First-principles data

RhSi [Pnma], ruthenium diffusing by the vacancy mechanism, Rh sublattice, paired with V_Rh, lattice parameters b < a < c by r²SCAN → Bader charge on Ru at the saddle point -0.75 e, Ru magnetic moment at the saddle point 0 μB, defect relaxation volume in the saddle-point configuration 0.3 Å3, minimum Ru-Si distance at the transition state 2.18 Å, minimum Ru-Rh distance at the transition state 2.82 Å